Crystal	Symmetry	System	Functional	Remark	CBM effective mass [m₀]
Ge5 P6 Si1	Cm	uniaxial [100] strain of +2.4%, laterally clamped	PBE+D3(BJ)	doubtful: the gap is so narrow that the bands may be inverted	0.29
Pb2SrZr3O9	P4/mmm	-	LAK	-	0.61
CaC2-type BaO2	-	uniaxial [110] strain of +3%, laterally clamped	DFT (r2SCAN)	-	0.58
Pt1 S4 Ti1	P2/m	-	PBE+D3(BJ)	doubtful: the gap is so narrow that the bands may be inverted	0.38